harmonic transition-state theory on r2SCAN+rVV10//rev-vdW-DF2 run on surface step Al(CH₃)₃* + NiCl₂* → Al(CH₃)₃Cl* + NiCl* on the aluminum-terminated (101̄1) face of Ni₂Al₃ (remark: the same calculation in rev-vdW-DF2 missed its lab check on barriers; further bonds break past the saddle) finished: log10 of the forward reaction rate per site in s⁻¹ at unit coverages and 200 °C = 3.3, log10 of the forward reaction rate per site in s⁻¹ at unit coverages and 300 °C = 4.8, log10 of the forward reaction rate per site in s⁻¹ at unit coverages and 400 °C = 5.9, log₁₀(k_−1/s⁻¹), reverse step, per site with θ = 1 for each reacting adsorbate, T = 300 °C = 6.5
r2SCAN+rVV10 run on Y₂O₃ (amorphous), reaction Y-O + H2 → Y-H + H-O of one molecule with one Y-O bond, at one 2.28 Å bond picked for a low product, with the attacked Y bonded to 6 O, and the leaving O to 4 Y at angles of 89°, 100° and 134° to the bond, with the molecule beside it, before it reacts (remark: a learned potential made the glass) finished: partial charge of the attacked yttrium from Bader analysis = 2.16 e, QTAIM charge of the leaving O atom = -1.45 e, Bader charge on the attacking H atom of the molecule = -0.06 e, Bader effective charge of the H atom that undergoes transfer = 0.01 e
harmonic transition-state theory on RPBE//rev-vdW-DF2 run on the reaction HCHO* → HCO* + H* on Mo(110) precovered with 2.3 (Cp) per nm², 1.75 nm² cell finished: log10(kf/s⁻¹) at 200 °C = 9.9, log10(kf/s⁻¹) at 300 °C = 10.5, log10(kf/s⁻¹) at 400 °C = 10.9, log₁₀(k_−1/s⁻¹), reverse step, per site with θ = 1 for each reacting adsorbate, T = 300 °C = 6.9
r2SCAN run on •N≡Ga3 dangling bond with an added H, near the interface of HfO₂ on GaN(0001), depth 1.3 Å in the GaN, N-polar (0001̄) face against HfO₂, interface 2 (remark: one site in one model; the defect moves or rebonds away from this site; a lower structure may be missing; not checked against measurements) finished: H binding energy Eb (free-atom reference, EF at the GaN VBM, positive = bound) = 3.81 eV
PBEsol ΔSCF on r2SCAN+rVV10 geometries run on bare GaN(101̄0) surface, surface Ga atom (bonded to 3 N, and to F of the adsorbate; 0.1 Å below the adsorbate-free surface's top heavy atom; Ga-N 1.89 to 1.99 Å, Ga-adsorbate F 1.92 Å) beside intact adsorbed WF6, 1.01 nm⁻² coverage (remark: its lab check passed, but had no case like this; partly dissociated, with a bond stretched by over 18%; its calibration, in a metal, may not carry over) finished: Ga 2p3/2 binding energy (referenced to the vacuum level of the adsorbate-free surface, calibrated to one measured line) = 1122.58 eV
r2SCAN+rVV10 run on silicon (100) surface, initially bare with p(2×2) buckled dimers, with 5.1 × 10¹⁴ I atoms/cm² adsorbed, reaction HI(g) → I(surface) + 1/2 H2(g), 1.18 nm² supercell (remark: this method missed its lab check on metals) finished: mean ΔE_rxn from zero up to this coverage = -1.94 eV
PBEsol ΔSCF on r2SCAN+rVV10 geometries run on bare W(110) surface, Ta atom (bonded to 5 Cl, and to 3 W of the surface) of intact adsorbed TaCl5, 0.88 nm⁻² coverage (remark: its lab check passed, but had no case like this; partly dissociated, with a bond stretched by over 18%; its calibration, in a metal, may not carry over; at best metastable, as a reacted form is lower; less sure for a transition metal in a compound) finished: BE(Ta 4f7/2) relative to the Fermi edge with single-line experimental calibration = 23.62 eV
optB88-vdW//rev-vdW-DF2 run on an adlayer of SiF on Rh(100), 1.16 nm² cell finished: mean formation energy per adsorbate at 0.9 per nm², referenced to HF(g), SiH₄(g) and H₂(g) = -3.75 eV, mean formation energy per adsorbate at 5.2 per nm², referenced to HF(g), SiH₄(g) and H₂(g) = -3.84 eV, mean formation energy per adsorbate at 7.7 per nm², referenced to HF(g), SiH₄(g) and H₂(g) = -3.76 eV, mean formation energy per adsorbate at 10.3 per nm², referenced to HF(g), SiH₄(g) and H₂(g) = -3.50 eV, mean formation energy per adsorbate at 11.2 per nm², referenced to HF(g), SiH₄(g) and H₂(g) = -3.35 eV, mean formation energy per adsorbate at 12.0 per nm², referenced to HF(g), SiH₄(g) and H₂(g) = -3.20 eV
RPBE//rev-vdW-DF2 run on reaction 2 MoCl4(g) + 2 N2H4(g) → Mo2N(s) + 3/2 N2(g) + 8 HCl(g) (remark: this method missed its lab check, putting depositions too far uphill) finished: electronic energy of reaction = 0.14 eV, Gibbs reaction energy at 200 °C, all gases at 1 bar each = -3.98 eV, Gibbs reaction energy at 300 °C, all gases at 1 bar each = -4.64 eV, Gibbs reaction energy at 400 °C, all gases at 1 bar each = -5.32 eV
r2SCAN molecular dynamics run on initially bare Cu(111), then modified (added N: 4.6 per nm²), recoil ejection of CuN from the surface, kick along the outward normal to the group CuN as a whole with ligands that it shared with its neighbours, which has 8 Cu-Cu, 1 Cu-N and 3 N-Cu bonds to the surface and whose Cu lies 0.27 Å below the highest atom, 0.66 nm² cell at 0 K, one trajectory after a recoil of 8.228 eV, the departing fragment being the kicked atoms with any ligands that hung on them, less any that have broken away finished: spin moment integrated in the departing fragment's atomic spheres at 12.98 fs = 0.00 Bohr magnetons, spin moment integrated in the departing fragment's atomic spheres at 25.29 fs = 0.48 Bohr magnetons, spin moment integrated in the departing fragment's atomic spheres at 40.85 fs = 0.49 Bohr magnetons, spin moment integrated in the departing fragment's atomic spheres at 61.94 fs = 0.08 Bohr magnetons, spin moment integrated in the departing fragment's atomic spheres at 87.2 fs = 0.23 Bohr magnetons, spin moment integrated in the departing fragment's atomic spheres at 118.08 fs = 0.10 Bohr magnetons
LAK on r2SCAN geometries run on non-crystalline Ga-Zn oxide of metal composition Ga:Zn = 1:5, O atom (bonded to 2 Ga and 1 Zn at 1.83 to 2.01 Å), pristine, quenched model 3 (remark: such values missed their lab check; a learned potential made the glass) finished: ¹⁷O quadrupolar coupling constant C_Q = 4.74 MHz
B3LYP-D4/C-PCM run on intermediate in the aqueous cleavage of the Ge-F bond of Ge(OH)3-F by HF, 3 further explicit waters, etchant at 1 mol/L, associative path; at this point: adduct finished: Ge–F(leaving group) distance = 1.851 Å
optB88-vdW//rev-vdW-DF2 run on the reaction Si2Cl6* → 2 SiCl3* on Si-terminated CoSi2(111) precovered with 2.7 Me-amd per nm², 1.49 nm² cell, Me-amd: N,N'-dimethylacetamidinate (remark: the same calculation in rev-vdW-DF2 missed its lab check on clean surfaces' barriers; the layer has a lower arrangement that the search missed; the barrier may be too low, as DFT didn't follow the whole path) finished: activation energy from the adsorbed reactant = 0.63 eV, apparent activation barrier, referenced to the gas-phase reactant = -0.17 eV
r2SCAN ΔSCF on r2SCAN+rVV10 geometries run on hydroxylated (1̄11) surface of monoclinic HfO₂ (2.3 terminal OH/nm², 2.3 bridging OH/nm², 2.3 H₂O/nm²), O atom (bonded to Mo) of intact adsorbed MoO2Cl2, 0.76 nm⁻² coverage (remark: not checked against measurements; a bond of the surface opens) finished: O 1s binding energy shift relative to O bonded to Mo in gas-phase MoO₂Cl₂ = -2.43 eV, O 1s binding-energy shift excluding final-state relaxation, relative to O bound to Mo in gaseous MoO₂Cl₂ = -0.82 eV, final-state contribution to the O 1s core-level shift relative to O bonded to Mo in gas-phase MoO₂Cl₂ = -1.61 eV
HSE06-D3//r2SCAN+rVV10 run on OH on β-Si₃N₄(101̄0) with surface coverages of 4.5 NH₂/nm² and 4.5 NH/nm², coverage 0.76 per nm², reacted: OH2 (with H from the surface, unbound) (remark: not checked against measurements; other products may be lower) finished: reactive adsorption energy from the gas (negative if exothermic) = -1.28 eV
r2SCAN run on SiC in F-43m, N on C's site at the C core of the 30° Shockley partial, Burgers vector 1/6⟨112⟩, line along ⟨110⟩, glide plane (111), core structure: glide set, with its core atoms paired along the line, one defect per 12.3 Å of line (remark: this method missed its lab check in Si) finished: binding energy to the dislocation (positive = attractive) at a Fermi level 0.49 eV above the VBM = 0.86 eV, binding energy to the dislocation (positive = attractive) at a Fermi level 1.72 eV above the VBM = 2.41 eV
RPBE ΔSCF on r2SCAN+rVV10 geometries run on Ir(111), with a quarter layer of O in fcc hollows (2×2), Ti atom (in Br3Ti; bonded to 3 Br, and to 2 O of the surface) of reacted TiBr4 (split into Br3Ti (on Ir and O) and Br (on Ir)), coverage 0.98 per nm² (remark: not checked against measurements; other products may be lower; less sure for a transition metal in a compound) finished: work-function-corrected Ti 2p3/2 binding energy shift vs. Ti with 4 bonded Br neighbours in TiBr₄ vapour (Φ of the adsorbate-free surface added) = -3.06 eV
ωB97X-D3(BJ) run on gaseous Cr(C2H4)(CO)5, name: pentacarbonyl(ethylene)chromium finished: zero-point energy = 2.671 eV
HISS + one-dimensional multiphonon theory with HSE06 coupling run on ordered Hf₀.₅Zr₀.₅O₂ in Pc, complex formed by H at an interstitial site and a Sc-on-Hf substitution, spin-polarized, total moment 1 μB at charge state +1 and 0 μB at charge state 0, not the lowest-energy structure but a metastable one at charge state +1 (remark: the host also self-traps holes; such values missed their lab check badly, and real capture can be far faster) finished: hole-capture cross section of the 0 charge state at room temperature, direct multiphonon process = 1.3e-14 cm²
RPBE-D3//r2SCAN+rVV10 run on Zr(NEtMe)4 adsorbed on Ge(100)-(2×1), with one H on each dimer atom, molecular adsorption, coverage 0.39 nm⁻² (remark: not checked against measurements) finished: E_ads (negative for stable adsorption) = -0.68 eV
PBEsol on HSE06 geometries run on hexagonal lanthanum oxide, complex formed by H at an interstitial site and an Al-on-La substitution, charge 0, spin 1/2, about C1 symmetry, nucleus: La with 7 O at 2.33 to 2.75 Å, 3.86 Å from the atom with the most spin (remark: this charge is never the stable one; the cell is far too small for this state; the isotropic part lacks core polarization) finished: ¹³⁹La Fermi contact hyperfine coupling = 24.7 MHz, anisotropic ¹³⁹La hyperfine coupling constant b (A∥ = a + 2b) = -0.34 MHz
ωB97M-V/SMD//B3LYP-D4 run on aqueous-phase reaction between HF and Ge(OH)(SiH₃)₃ forming H₂O and GeF(SiH₃)₃, in pure water, 1 M undissociated molecules, continuum solvation only (remark: checked against only a few measurements; the continuum hydrates HF too weakly) finished: free energy of reaction ΔGr (T = 25 °C) = -32.2 kJ/mol, electronic energy difference ΔEel (products minus reactants) = -39.6 kJ/mol
ωB97X-D3(BJ) run on pre-reactive complex for the oxidative addition reaction Rh(CH₂CHCH₂)(CO) + H₂S → RhH(CH₂CHCH₂)(SH)(CO) in the gas phase, in the singlet electronic state finished: sulfur–hydrogen distance for the bond that the reaction cleaves = 1.35 Å, S–H Mayer BO (bond cleaved in the reaction) = 0.95, Rh-S internuclear distance for the bond formed in going from reactants to products = 2.32 Å, Mayer bond order of the new Rh–S bond made by the reaction = 0.56, Rh-H internuclear distance for the bond formed in going from reactants to products = 2.99 Å, Mayer bond order of the new Rh–H bond made by the reaction = 0.00
RPBE//r2SCAN+rVV10 run on amorphous InGaZnO₄ with a surface OH density of 6.9 nm⁻², reaction O-H* + O-TiCl3* → (O)2TiCl2* + HCl (later ligand exchange; following O-H* + TiCl4 → O-TiCl3* + HCl; the grafted Ti is bonded to one O and one OH of the surface), cell area 1.16 nm² (remark: not checked against measurements; one patch of a glass that a learned potential made) finished: ΔE_rxn (to separated products) = -0.09 eV, energy of reaction to the adsorbed products, without desorption = -0.21 eV, desorption energy of the gas-phase product = 0.11 eV